Calculations on SrZn3O4 (space group I-42m) with HSE06 yield a volume of 13.6 Å³ per atom.

Calculations on LuNiCd7 (space group #63) with r²SCAN yield a formation energy of -0.12 eV atom⁻¹.